Calculated properties

When NbRh in Pmma is calculated with DFT-r2SCAN, the states at the Fermi level per eV per atom of its element (Nb 4d) is 1.24 and the states at the Fermi level per eV per atom of its element (Rh 4d) is 0.44.
When Rh(NH$_{3}$)$_{3}$Cl$_{3}$ in P2$_{1}$/m is calculated with r²SCAN+rVV10, the nearest neighbours (N–H) is 1.02 Å, the nearest neighbours (Rh–N) is 2.05 Å, the nearest neighbours (H–Cl) is 2.32 Å and the nearest neighbours (Rh–Cl) is 2.37 Å.
When Ra$_{2}$YRuO$_{6}$ in Fm$\bar{3}$m is calculated with DFT-HSE06, the computed band gap is 2.24 eV.
We ran DFT-r2SCAN on SrLaMg$_{2}$ in P4/mmm and found that its interband ε2 (3 eV) is 9.0 and its interband ε2 (5 eV) is 3.0.
When Tl$_{2}$PuSnTe$_{4}$ in P2/m is calculated with r²SCAN+rVV10, the plasma frequency is 1.57 eV, the rms Fermi velocity is 2.51 ×10⁵ m/s, the resistivity times mean free path is 55.9 ×10⁻¹⁶ Ω m², the lowest plasma frequency is 0.47 eV, the highest plasma frequency is 2.16 eV and the resistivity times mean free path along best axis is 28.2 ×10⁻¹⁶ Ω m².
We ran DFT-r2SCAN on Cu$_{12}$GaSi$_{3}$ in P4/mmm and found that its nearest neighbours (Cu–Si) is 2.52 Å, its nearest neighbours (Cu–Cu) is 2.53 Å and its nearest neighbours (Cu–Ga) is 2.55 Å.
When Y$_{2}$Pt$_{9}$Al$_{16}$ in Immm is calculated with DFT-r2SCAN, the electrons per atom (filled shells, Y 4d) is 2.0, the band centre from the Fermi level (filled shells, Y 4d) is -2.54 eV, the electrons per atom (filled shells, Pt 5d) is 9.0, the band centre from the Fermi level (filled shells, Pt 5d) is -4.49 eV, the electrons per atom (filled shells, Al 3p) is 2.2 and the band centre from the Fermi level (filled shells, Al 3p) is -4.21 eV.
We ran DFT-r2SCAN on HfZrSi$_{2}$ in Pmc2$_{1}$ and found that its elastic constant (C11) is 260 GPa, its elastic constant (C12) is 79.4 GPa, its elastic constant (C13) is 116 GPa, its elastic constant (C22) is 323 GPa, its elastic constant (C23) is 82.3 GPa and its elastic constant (C33) is 251 GPa.